Computed values

1. tetragonal ordered ZnSn₀.₅Ge₀.₅Bi₂ (I-4, no. 82): SevenNet-l3i5 (machine-learned potential) elastic modulus C44 3.38 GPa, Poisson's ratio (Voigt–Reuss–Hill average) 0.447, polycrystalline longitudinal elastic wave velocity v_l 2.433 km/s, shear sound speed (polycrystalline) 0.754 km/s, Θ_D (elastic) 78.46 K
2. orthorhombic GaLaY₂ (Pmm2, no. 25): r²SCAN (remark: doubtful: it relaxed to a cell whose proportions differ from the given one's by over 8%) Poisson's ratio (Voigt–Reuss–Hill average) 0.369, polycrystalline longitudinal elastic wave velocity v_l 3.256 km/s, shear sound speed (polycrystalline) 1.482 km/s, Θ_D (elastic) 162.5 K
3. hexagonal GaNiO₃ (P6₃/mmc, no. 194), (11-20) in-plane biaxial strain of +1%, no out-of-plane cell relaxation: r²SCAN density of states within about 0.2 eV of the Fermi energy 0.252 states/eV per atom, spin polarization near the Fermi level 100 %, largest atomic spin magnetic moment 1.046 μ_B, energy difference ΔE with respect to the unstrained lattice 2.324 meV atom⁻¹, average in-plane stress (tensile positive) 3.600 GPa
4. zinc-blende Si₀.₅Ge₀.₅ (F-43m, no. 216), biaxially strained by -1.2% in the (110) plane: HSE06 computed smallest direct gap 2.709 eV, energy difference ΔE with respect to the unstrained lattice 3.931 meV atom⁻¹, average in-plane stress (tensile positive) -2.520 GPa
5. tetragonal Cu₃Ru₂ (I4/mmm, no. 139): r²SCAN computed bandgap 0.00 eV
6. monoclinic I₂MoO₂ (C2/c, no. 15), P = 6 GPa: HSEsol+SOC density of states within about 0.2 eV of the Fermi energy 0.099 states/eV per atom
7. Nb4Rh4Bi3Sb (P-43m): SOGGA density of states within about 0.4 eV of the Fermi energy 1.176 states/eV per atom, largest atomic spin magnetic moment 0.000 μ_B
8. monoclinic C₂Sr (C2/c, no. 15), cell parameters taken from BaC₂: HSE06 computed smallest direct gap 4.303 eV
9. orthorhombic Br₃CsIn (Imm2, no. 44): r²SCAN average ε_∞ 2.821, long-wavelength refractive index n_∞ averaged over polarisation directions 1.680
10. Zn7S2Te5 (R3m): PET-MAD-S 1.6 (machine-learned potential) V/N 25.9 A^3/atom
11. Sc2HfN2 (R-3m): HSE03+SOC computed bandgap 0.00 eV
12. WTiC2 (P-6): HSE06 heat of formation 0.01 eV atom⁻¹
13. tetragonal FeGeLa₃ (P4mm, no. 99): PET-OMat-S (machine-learned potential) V/N 28.0 A^3/atom
14. trigonal Ag₃Al₂Cu (P3m1, no. 156): OFR2 V/N 15.6 A^3/atom
15. cubic GeO₅Sr₃ (P-43m, no. 215): TM heat of formation -2.60 eV atom⁻¹
16. rhombohedral Co₄Ga₃Mn (R-3m, no. 166): v2-sregTM net magnetic moment μ 0.65 Bohr magnetons per atom
17. CaTl2O2 (R-3m): LDA average electron effective mass 1.63 m_e
18. triclinic O₉YZr₄ (P1, no. 1), P = 7.5 GPa: r²SCAN lowest zone-centre optic mode frequency (negative when imaginary) 112.6 1/cm
19. CrB-type VB (Cmcm), +1.2% biaxial strain in the (100) plane: PET-OMAD-S (machine-learned potential) lowest zone-centre optic mode frequency (negative when imaginary) 277.1 1/cm
20. Pb3SnO6 (R-3): LDA V/N 13.9 A^3/atom
21. tetragonal Ag₃HgTi₄ (I4/mmm, no. 139): HSE06 heat of formation 0.15 eV atom⁻¹
22. Mg2Ge3 (Pnnm): optB88-vdW heat of formation 0.01 eV atom⁻¹
23. hexagonal GeOsZr (P-62m, no. 189): BEEF-vdW heat of formation -0.61 eV atom⁻¹
24. AuBiTe2 (R-3m): rev-vdW-DF2 lowest zone-centre optic mode frequency (negative when imaginary) 58.53 1/cm